* Li2CdCoN2 (Cm, no. 8): PBEsol+DMFT long-time d-shell moment in the paramagnet (maximum over sites) 0.484 Bohr magnetons, largest instantaneous d-shell magnetic moment 1.689 Bohr magnetons, quasiparticle mass renormalisation 1.493
* Rh4NiAuGa2 (P4/mmm, no. 123): PBEsol+DMFT long-time d-shell moment in the paramagnet (maximum over sites) 0.378 Bohr magnetons, largest instantaneous d-shell magnetic moment 1.208 Bohr magnetons
* NbTi2Te6 (C2/m, no. 12), two-dimensional structure, N = 2 layers: PBEsol+DMFT long-time d-shell moment in the paramagnet (maximum over sites) 0.262 Bohr magnetons, largest instantaneous d-shell magnetic moment 1.770 Bohr magnetons, quasiparticle mass renormalisation 1.176
* Zr4VCN4 (P1, no. 1), neutral zirconium vacancy defect (Va_Zr) (site 1 of 4), 30 atoms per supercell: PBEsol+DMFT long-time d-shell moment in the paramagnet (maximum over sites) 0.374 Bohr magnetons, largest instantaneous d-shell magnetic moment 1.843 Bohr magnetons
* martensitic NbCo2Sn: PBEsol+DMFT long-time d-shell moment in the paramagnet (maximum over sites) 0.441 Bohr magnetons, largest instantaneous d-shell magnetic moment 1.707 Bohr magnetons
* MnCu4ZnAl2 (P4/mmm, no. 123), neutral manganese on the aluminum site (Mn_Al) (next to 8 Cu and 4 Zn), 32 atoms per supercell: PBEsol+DMFT long-time d-shell moment in the paramagnet (maximum over sites) 3.296 Bohr magnetons, largest instantaneous d-shell magnetic moment 3.456 Bohr magnetons
* Rb2NbCl6 (Fm-3m, no. 225), (111) slab, 11.5-Å-thick slab: PBEsol+DMFT long-time d-shell moment in the paramagnet (maximum over sites) 0.921 Bohr magnetons, largest instantaneous d-shell magnetic moment 1.592 Bohr magnetons
* CrTe2I (C2/m), neutral I-on-Te antisite (next to 1 Cr and 2 Te), 24-atom cell: PBEsol+DMFT long-time d-shell moment in the paramagnet (maximum over sites) 3.524 Bohr magnetons, largest instantaneous d-shell magnetic moment 3.720 Bohr magnetons
* tetragonal SrCuO2, substitutional platinum on the copper site (Pt_Cu), 1 of 8 replaced: PBEsol+DMFT long-time d-shell moment in the paramagnet (maximum over sites) 0.022 Bohr magnetons, largest instantaneous d-shell magnetic moment 0.871 Bohr magnetons
* Ca2VO3 (C2/m, no. 12): PBEsol+DMFT long-time d-shell moment in the paramagnet (maximum over sites) 2.912 Bohr magnetons, largest instantaneous d-shell magnetic moment 2.991 Bohr magnetons
* TaRu3 (Pm-3m): PBEsol+DMFT long-time d-shell moment in the paramagnet (maximum over sites) 0.160 Bohr magnetons, largest instantaneous d-shell magnetic moment 1.549 Bohr magnetons, quasiparticle mass renormalisation 1.200
* WCr (Imma, no. 74), (001) slab, 12.8-Å-thick slab: PBEsol+DMFT long-time d-shell moment in the paramagnet (maximum over sites) 0.370 Bohr magnetons, largest instantaneous d-shell magnetic moment 2.021 Bohr magnetons, quasiparticle mass renormalisation 1.210
* Co4Cu (I4/mmm), neutral Cu vacancy, 25-atom cell: PBEsol+DMFT long-time d-shell moment in the paramagnet (maximum over sites) 1.092 Bohr magnetons, largest instantaneous d-shell magnetic moment 1.702 Bohr magnetons
* Ru2FeAl (R-3m, no. 166): PBEsol+DMFT long-time d-shell moment in the paramagnet (maximum over sites) 2.512 Bohr magnetons, largest instantaneous d-shell magnetic moment 2.768 Bohr magnetons
* MoOI3Cl (Cm, no. 8): PBEsol+DMFT long-time d-shell moment in the paramagnet (maximum over sites) 0.161 Bohr magnetons, largest instantaneous d-shell magnetic moment 1.740 Bohr magnetons, quasiparticle mass renormalisation 1.101
* VAsTe (Immm, no. 71): PBEsol+DMFT long-time d-shell moment in the paramagnet (maximum over sites) 0.860 Bohr magnetons, largest instantaneous d-shell magnetic moment 2.054 Bohr magnetons, quasiparticle mass renormalisation 1.907
* MnCoPt2Ni2 (P2/m, no. 10), (001) slab, 12.7-Å-thick slab: PBEsol+DMFT long-time d-shell moment in the paramagnet (maximum over sites) 3.792 Bohr magnetons, largest instantaneous d-shell magnetic moment 3.911 Bohr magnetons
* SrCa2Ni9 (R-3m): PBEsol+DMFT long-time d-shell moment in the paramagnet (maximum over sites) 0.267 Bohr magnetons, largest instantaneous d-shell magnetic moment 0.981 Bohr magnetons, quasiparticle mass renormalisation 1.965
* MnCr2S4 (P-1, no. 2), neutral chromium vacancy defect (Vac_Cr), 28 atoms per supercell: PBEsol+DMFT long-time d-shell moment in the paramagnet (maximum over sites) 4.233 Bohr magnetons, largest instantaneous d-shell magnetic moment 4.334 Bohr magnetons
* Co3Si (I4/mcm), Ge substituting for Si, 1 in 8: PBEsol+DMFT long-time d-shell moment in the paramagnet (maximum over sites) 0.361 Bohr magnetons, largest instantaneous d-shell magnetic moment 1.458 Bohr magnetons
* Ru (R-3m, no. 166): PBEsol+DMFT long-time d-shell moment in the paramagnet (maximum over sites) 0.105 Bohr magnetons, largest instantaneous d-shell magnetic moment 1.593 Bohr magnetons, quasiparticle mass renormalisation 1.190
* Ti2Co7, thin film exposing the (001) face, thickness of about 12 Å, with substitution of the outermost Co by Ni: PBEsol+DMFT long-time d-shell moment in the paramagnet (maximum over sites) 0.501 Bohr magnetons, largest instantaneous d-shell magnetic moment 1.641 Bohr magnetons, quasiparticle mass renormalisation 1.740
* Ba3Cu2Fe2O5Se2 (Fmmm, no. 69), substitutional zinc on the copper site (Zn_Cu), 1 of 4 replaced: PBEsol+DMFT (remark: not the ground state) long-time d-shell moment in the paramagnet (maximum over sites) 4.700 Bohr magnetons, largest instantaneous d-shell magnetic moment 4.728 Bohr magnetons
* Ta2WVS8 (Imm2, no. 44), neutral tantalum vacancy defect (Va_Ta), 24 atoms per supercell: PBEsol+DMFT long-time d-shell moment in the paramagnet (maximum over sites) 0.343 Bohr magnetons, largest instantaneous d-shell magnetic moment 1.817 Bohr magnetons
* MnBiAsO5 (P-1), Al substituting for Mn, 1 in 4: PBEsol+DMFT long-time d-shell moment in the paramagnet (maximum over sites) 4.854 Bohr magnetons, largest instantaneous d-shell magnetic moment 4.869 Bohr magnetons
* RbK2Mn2F7 (I4/mmm), Al substituting for Mn, 1 in 4: PBEsol+DMFT (remark: not the ground state) long-time d-shell moment in the paramagnet (maximum over sites) 4.920 Bohr magnetons, largest instantaneous d-shell magnetic moment 4.928 Bohr magnetons
* CoAl5 (P3m1, no. 156), neutral nitrogen interstitial (N_i), 48 atoms per supercell: PBEsol+DMFT long-time d-shell moment in the paramagnet (maximum over sites) 0.371 Bohr magnetons, largest instantaneous d-shell magnetic moment 1.382 Bohr magnetons
* Al2MnWO8 (Cmmm): PBEsol+DMFT long-time d-shell moment in the paramagnet (maximum over sites) 2.952 Bohr magnetons, largest instantaneous d-shell magnetic moment 3.152 Bohr magnetons
* TiVO4 (P21/m, no. 11), (010) slab, 7.3-Å-thick slab: PBEsol+DMFT long-time d-shell moment in the paramagnet (maximum over sites) 1.897 Bohr magnetons, largest instantaneous d-shell magnetic moment 2.162 Bohr magnetons
* Pd3NiSe4 (P42/m, no. 84), substitutional bismuth on the palladium site (Bi_Pd) (site 1 of 2), 1 of 12 replaced: PBEsol+DMFT long-time d-shell moment in the paramagnet (maximum over sites) 0.168 Bohr magnetons, largest instantaneous d-shell magnetic moment 1.007 Bohr magnetons
* Zr4RuAlC2 (P-6m2, no. 187): PBEsol+DMFT long-time d-shell moment in the paramagnet (maximum over sites) 0.162 Bohr magnetons, largest instantaneous d-shell magnetic moment 1.502 Bohr magnetons, quasiparticle mass renormalisation 1.075
* PdPbF6 (R-3m): PBEsol+DMFT long-time d-shell moment in the paramagnet (maximum over sites) 0.040 Bohr magnetons, largest instantaneous d-shell magnetic moment 1.018 Bohr magnetons